Relaxed structures from a DFT study of interstitial H in amorphous In-Ga-Zn oxide (In:Ga:Zn = 1:4:1)

They can include metastable forms and reference structures, such as a clean host or a free molecule. Learned potentials proposed many of the starting structures, and made any amorphous part.

A periodic cell (Ga48HIn12O102Zn12, charge +1), relaxed in r2SCAN:
175
Lattice="12.8 0 0 0 12.8 0 0 0 12.8" pbc="T T T"
H 10.147 10.967 0.03
O 11.12 10.904 0.137
O 7.451 4.609 0.191
O 5.493 0.11 0.253
O 0.078 3.943 0.338
Zn 11.992 5.675 0.269
O 4.892 3.926 0.35
O 2.716 5.981 0.379
O 8.642 10.013 0.378
Ga 5.375 2.001 0.528
O 11.805 1.321 0.569
O 9.554 2.97 0.605
Ga 1.746 10.731 0.572
In 7.031 11.45 0.61
Zn 1.726 7.648 0.902
Ga 2.683 0.844 1.162
O 10.331 5.544 1.177
Zn 8.735 1.353 1.291
Ga 4.374 8.824 1.324
Zn 1.483 4.668 1.37
O 10.77 8.4 1.388
O 7.918 6.941 1.464
O 2.609 9.231 1.626
O 2.917 11.898 1.619
O 6.841 2.183 1.694
In 4.261 5.372 1.76
O 0.372 6.498 1.779
O 5.795 9.973 1.759
Ga 9.672 9.831 1.932
O 4.117 1.71 1.981
Ga 7.107 4.059 1.957
O 5.002 7.262 2.042
O 1.486 1.865 2.126
Ga 10.107 3.952 2.054
Ga 9.624 7.037 2.083
Ga 12.474 1.771 2.231
O 0.554 11.118 2.334
Zn 6.775 7.97 2.592
O 7.16 12.118 2.607
O 11.577 3.256 2.947
O 2.654 4.424 2.907
O 10.162 11.296 2.892
O 9.359 1.195 3.131
O 8.578 4.138 3.079
O 5.719 4.582 3.068
O 8.717 8.788 3.134
In 5.674 0.939 3.211
Ga 2.14 11.505 3.245
Ga 12.408 6.982 3.379
Ga 11.908 11.445 3.417
O 12.105 0.583 3.629
Ga 6.073 10.647 3.575
O 10.571 6.597 3.684
In 2.656 2.402 3.919
O 0.108 8.653 3.931
Ga 8.432 12.525 3.984
O 4.921 11.991 4.115
O 6.113 8.864 4.208
O 3.078 7.342 4.399
O 2.813 10.255 4.389
O 2.19 0.151 4.506
Ga 10.643 1.262 4.487
Zn 8.317 2.876 4.534
Zn 12.357 4.103 4.503
Zn 2.308 5.568 4.512
O 7.237 1.176 4.636
O 4.657 2.354 4.628
Ga 1.887 8.704 4.57
O 0.37 5.875 4.689
O 7.627 10.963 4.832
Ga 5.233 4.252 4.859
Ga 8.707 9.394 4.907
O 0.996 2.921 5.08
O 12.603 11.166 5.123
O 10.459 9.806 5.288
Ga 9.923 6.657 5.435
In 4.896 7.762 5.422
O 10.14 2.708 5.455
O 9.701 12.772 5.504
O 5.915 5.946 5.59
O 3.536 4.568 5.703
O 8.427 7.69 5.735
Ga 12.161 9.235 5.707
O 6.797 3.562 5.781
In 3.727 11.603 5.835
Ga 0.859 12.547 5.786
O 9.163 5.106 6.093
In 6.004 1.605 6.325
O 11.377 7.399 6.311
O 1.091 8.724 6.283
O 11.986 4.407 6.541
Ga 7.344 5.213 6.5
O 5.279 10.318 6.46
O 0.004 0.943 6.847
Ga 0.344 2.781 6.85
Ga 12.675 6.155 6.815
Ga 6.971 11.069 6.846
Zn 10.342 11.083 6.788
O 4.35 0.457 6.967
O 8.504 9.982 7.039
O 1.901 11.534 6.971
Ga 10.141 3.699 7.067
O 3.79 8.273 7.144
O 7.301 0.044 7.157
Ga 9.029 0.696 7.176
O 1.692 6.214 7.239
Ga 2.952 4.818 7.443
Ga 8.003 8.274 7.506
Ga 2.08 7.999 7.679
O 11.918 10.008 7.685
O 8.75 2.425 7.817
O 6.282 7.82 7.824
O 1.759 3.407 7.911
Ga 5.11 9.286 8.097
O 10.231 12.502 8.121
Ga 0.845 10.715 8.236
O 11.635 2.618 8.304
O 7.34 5.338 8.342
O 5.806 2.231 8.404
O 10.172 4.837 8.617
O 6.465 10.53 8.646
Ga 4.442 0.949 8.713
O 12.45 7.002 8.661
O 9.183 7.547 8.686
O 3.966 5.307 8.842
In 11.033 8.472 8.829
Zn 5.652 6.175 8.892
In 11.9 0.616 8.974
O 1.668 9.259 8.994
Ga 7.452 2.305 9.256
Ga 8.809 5.822 9.366
O 0.545 12.017 9.489
O 2.942 1.575 9.6
Ga 11.424 3.951 9.569
Ga 1.532 3.141 9.746
O 4.515 8.888 9.791
Ga 6.749 11.754 9.945
O 7.779 0.612 9.957
O 0.287 4.603 9.962
O 4.999 12.565 10.008
Ga 0.448 6.425 10.216
O 2.15 7.039 10.435
O 8.483 11.064 10.502
O 0.403 1.904 10.646
O 7.767 3.499 10.62
O 10.453 9.035 10.785
Zn 1.672 0.03 10.861
O 10.923 0.267 10.926
In 2.662 9.069 10.875
O 5.633 5.753 10.958
Ga 9.127 12.735 11.034
Ga 3.716 2.333 11.129
O 2.684 3.813 11.056
O 10.755 3.405 11.165
In 3.548 5.722 11.167
O 9.048 5.791 11.177
Ga 5.673 8.977 11.216
O 7.357 8.244 11.267
O 5.511 2.343 11.381
Ga 8.74 9.475 11.353
Ga 6.195 4.119 11.648
O 12.221 6.891 11.647
O 6.002 10.796 11.579
O 2.975 11.006 11.7
Ga 4.473 12.077 11.754
Ga 9.091 4.024 11.922
Ga 12.186 2.64 12.076
O 3.072 0.936 12.162
O 4.303 8.408 12.3
Zn 7.708 6.626 12.385
In 11.769 8.811 12.382
O 1.01 9.193 12.409
Ga 11.869 12.506 12.43
O 0.828 12.193 12.532
O 8.605 12.793 12.79

A periodic cell (Ga48HIn12O102Zn12, charge +1), relaxed in HSE06:
175
Lattice="12.8 0 0 0 12.8 0 0 0 12.8" pbc="T T T"
H 10.145 10.962 0.049
O 11.118 10.908 0.12
O 7.459 4.608 0.19
O 5.479 0.102 0.25
O 0.087 3.949 0.335
Zn 11.993 5.679 0.277
O 4.924 3.926 0.387
O 2.739 5.979 0.375
O 8.646 10.041 0.388
Ga 5.369 1.991 0.534
O 11.826 1.322 0.559
O 9.551 2.966 0.595
Ga 1.749 10.727 0.569
In 7.023 11.46 0.619
Zn 1.732 7.65 0.886
Ga 2.683 0.842 1.162
O 10.338 5.54 1.191
Zn 8.715 1.359 1.29
Ga 4.381 8.826 1.314
Zn 1.493 4.689 1.361
O 10.757 8.405 1.377
O 7.934 6.961 1.457
O 2.62 9.232 1.607
O 2.905 11.901 1.616
O 6.825 2.176 1.701
In 4.269 5.374 1.762
O 0.377 6.511 1.779
O 5.799 9.972 1.763
Ga 7.087 4.049 1.948
Ga 9.665 9.825 1.941
O 4.116 1.698 1.981
Ga 10.097 3.944 2.045
O 5.003 7.262 2.028
O 1.486 1.852 2.136
Ga 9.632 7.035 2.08
Ga 12.474 1.769 2.228
O 0.562 11.111 2.346
Zn 6.775 7.979 2.588
O 7.137 12.125 2.612
O 11.567 3.247 2.938
O 2.664 4.424 2.9
O 10.184 11.274 2.893
O 9.335 1.18 3.133
O 8.565 4.119 3.059
O 5.72 4.592 3.076
O 8.709 8.795 3.144
In 5.654 0.937 3.22
Ga 2.142 11.511 3.246
Ga 12.413 6.974 3.385
Ga 11.916 11.445 3.419
O 12.086 0.584 3.618
Ga 6.062 10.646 3.579
O 10.572 6.613 3.683
In 2.65 2.405 3.914
O 0.112 8.641 3.944
Ga 8.394 12.538 3.999
O 4.914 11.99 4.119
O 6.084 8.866 4.21
O 3.067 7.348 4.403
O 2.809 10.264 4.392
O 2.182 0.148 4.508
Ga 10.622 1.252 4.473
Zn 8.309 2.881 4.532
Zn 12.358 4.084 4.504
Zn 2.303 5.567 4.504
O 7.21 1.187 4.636
O 4.638 2.363 4.626
Ga 1.887 8.717 4.57
O 0.365 5.853 4.672
O 7.616 10.961 4.826
Ga 5.229 4.256 4.861
Ga 8.711 9.403 4.913
O 1.007 2.919 5.085
O 12.59 11.171 5.133
O 10.462 9.79 5.307
O 10.138 2.701 5.449
Ga 9.927 6.663 5.431
In 4.884 7.743 5.402
O 9.681 12.777 5.498
O 5.92 5.95 5.593
O 3.54 4.591 5.71
O 8.438 7.696 5.742
Ga 12.162 9.221 5.709
O 6.786 3.564 5.784
In 3.727 11.607 5.838
Ga 0.862 12.538 5.792
O 9.166 5.109 6.086
In 5.996 1.609 6.326
O 11.395 7.383 6.296
O 1.101 8.746 6.284
Ga 7.347 5.212 6.495
O 5.271 10.341 6.482
O 11.992 4.395 6.551
Ga 12.663 6.143 6.843
Zn 10.352 11.078 6.787
O 0.027 0.941 6.854
Ga 0.357 2.773 6.854
Ga 6.966 11.075 6.852
O 4.354 0.461 6.965
O 8.492 9.986 7.026
O 1.906 11.527 6.97
O 7.302 0.05 7.139
Ga 10.142 3.695 7.057
O 3.814 8.259 7.133
Ga 9.028 0.692 7.173
O 1.678 6.228 7.247
Ga 2.943 4.833 7.441
Ga 8.013 8.279 7.507
Ga 2.099 8.01 7.657
O 11.92 9.992 7.705
O 8.758 2.418 7.816
O 1.758 3.421 7.917
O 6.304 7.826 7.857
Ga 5.126 9.282 8.095
O 10.244 12.507 8.102
Ga 0.85 10.706 8.234
O 11.65 2.603 8.31
O 7.354 5.345 8.332
O 5.815 2.22 8.401
O 10.177 4.817 8.612
O 6.475 10.537 8.649
Ga 4.448 0.945 8.71
O 12.425 6.994 8.679
O 9.206 7.551 8.673
O 3.954 5.332 8.833
Zn 5.661 6.16 8.896
In 11.04 8.48 8.862
In 11.9 0.609 8.968
O 1.684 9.253 8.985
Ga 7.459 2.294 9.251
Ga 8.828 5.827 9.346
O 0.543 12.019 9.472
O 2.952 1.577 9.592
Ga 11.429 3.936 9.566
Ga 1.53 3.148 9.748
O 4.518 8.916 9.789
O 7.79 0.603 9.947
Ga 6.756 11.753 9.948
O 0.283 4.608 9.963
O 5.008 12.57 10.007
Ga 0.442 6.428 10.226
O 2.141 7.043 10.467
O 8.489 11.064 10.509
O 7.753 3.471 10.63
O 0.41 1.914 10.65
O 10.451 9.031 10.803
Zn 1.665 0.021 10.861
O 10.919 0.265 10.92
In 2.671 9.073 10.869
O 2.695 3.813 11.044
O 5.61 5.726 10.957
Ga 9.126 12.733 11.04
Ga 3.706 2.322 11.125
O 10.762 3.406 11.164
In 3.539 5.718 11.155
O 9.038 5.77 11.156
Ga 5.68 8.99 11.21
O 7.361 8.258 11.285
O 5.49 2.35 11.404
Ga 8.742 9.487 11.373
O 6.011 10.805 11.579
Ga 6.192 4.114 11.664
O 12.223 6.903 11.658
O 2.977 11.008 11.688
Ga 4.477 12.071 11.745
Ga 9.084 4.006 11.905
Ga 12.195 2.649 12.076
O 3.06 0.941 12.165
O 4.312 8.43 12.291
Zn 7.732 6.624 12.383
In 11.773 8.818 12.391
O 1.009 9.198 12.403
Ga 11.869 12.507 12.422
O 0.82 12.175 12.524
O 8.579 0.003 12.783
